Formula, Space group, System, experiment, Functional, Result
BaMgSi, P4/nmm, -, "density = 3.81 g/cm³ (anti-PbFCl type, directly measured density)", r2SCAN+rVV10, volumetric mass density 3.75 g/cm3; energy above the convex hull of competing phases -95 meV/atom; cohesive energy (E_coh) 3.45 eV per atom; electronic density of states at the Fermi level N(EF) 0.09 per eV per atom
Sc4N3, Cmmm, spin-orbit: if heavy, -, r2SCAN, "minimum over directions of the phonon-limited resistivity ρ at room temperature (r2SCAN, with SOC correction if any) 17.61 μΩ·cm; resistivity along the most resistive direction divided by that along the least resistive (r²SCAN, any spin-orbit correction included) 1.93; phonon-limited electrical resistivity at 77 K from the Ziman formula 0.98 μΩ·cm; d ln ρe-ph/dT at room temperature (r2SCAN, SOC-corrected where applicable) 0.489 % per K; Drude relaxation time at room temperature (r2SCAN, with any spin-orbit correction) 18.3 fs; Drude plasma frequency from r2SCAN, SOC-corrected where applicable 3.30 eV"